DFT results

[transition-state theory on r²SCAN+rVV10 (no better than guessing on published processes)] bare Cu(111) versus amorphous SiO2 with 4.1 OH per nm², initial uptake of pentakis(dimethylamido)tantalum after the inhibitor acetylacetone (enol) (100 Pa; a full layer wherever it stays), precursor at 10 Pa (remark: this method missed its lab check on sticking probabilities; first steps on ideal surfaces, not a film's selectivity; one patch of a glass that a learned potential made; the slab has a lower form; this approach missed its lab check on selectivity; uptake on Cu(111) may be too high): log10 of the uptake rate ratio of Cu(111) to SiO₂ at 150 °C = -15.0, log10 of the uptake rate ratio of Cu(111) to SiO₂ at 250 °C = -13.2, log10 of the uptake rate ratio of Cu(111) to SiO₂ at 350 °C = -12.0